Computed values

Ir2MoGa (space group I4/mmm) by PBEsol => cell volume per atom 14.3 Å^3/atom
Y2CoSe2F4 (space group Cm) by r²SCAN+rVV10 => cell volume per atom 15.7 Å^3/atom
BeB2C2 (space group Cc) by r2SCAN => cell volume per atom 7.9 Å^3/atom
Y5AsP3 (space group Cm) by HSE06 => cell volume per atom 25.1 Å^3/atom
BaZnTi2N4 (space group P6122) by r2SCAN => cell volume per atom 16.8 Å^3/atom
CuCo2O4 (space group P21/c) by r²SCAN+U => cell volume per atom 9.1 Å^3/atom
RhSiSb (space group P21/c) by r²SCAN+rVV10 => cell volume per atom 18.1 Å^3/atom
LiMgGaAlPbBi (space group Pm) by r2SCAN => cell volume per atom 24.2 Å^3/atom